Simulation summary

Compound	Space group	Theory	net magnetization [μ_B/atom]
GdAgSe2 (gadolinium silver selenide)	No. 109	r2SCAN+rVV10	0.00
CaCrMnP2 (calcium chromium manganese phosphide)	No. 119	DFT (r2SCAN)	0.00
C8H13CuN5O7	No. 2	r2SCAN+rVV10	0.03
Cr4SnGeN2	No. 187	DFT (r2SCAN)	0.00
Fe13Ga3	Amm2	DFT (r2SCAN)	2.11
Y3AlTiS7 (yttrium aluminum titanium sulfide)	No. 173	DFT (r2SCAN)	0.00
Pa-In-Bi compound PaInBi2	No. 123	r2SCAN+rVV10	0.00
Sc5Bi2As2 (scandium bismuth arsenide)	No. 64	DFT (r2SCAN)	0.30